[SevenNet-0 (machine-learned potential)] CuAgBiO4 (P-1): formation enthalpy = -0.69 eV/atom
[rev-vdW-DF2] Nb2Mo2S7Se (Cm): formation enthalpy = -1.08 eV/atom
[GGA-PBEsol] Mg2Sc2Ag3Zn (P-4m2): formation enthalpy = -0.30 eV/atom
[GGA-PBEsol] InGa5P2As4 (Pm): formation enthalpy = -0.30 eV/atom
[MACE-MPA-0 (machine-learned potential)] HfZr2S2Te4 (Cm) (remark: doubtful: it includes the strain energy of another functional's geometry): formation enthalpy = -1.10 eV/atom
[HSE06+D3(BJ)] Hf2TaSe6 (R-3) (remark: doubtful: it includes the strain energy of another functional's geometry): formation enthalpy = -1.27 eV/atom
[PET-MAD-S 1.6 (machine-learned potential)] Y6Cu4AgAu (I4/mmm): formation enthalpy = -0.36 eV/atom
[MS2] Hf3Ti3Si4 (Amm2) (remark: doubtful: it includes the strain energy of another functional's geometry): formation enthalpy = -0.69 eV/atom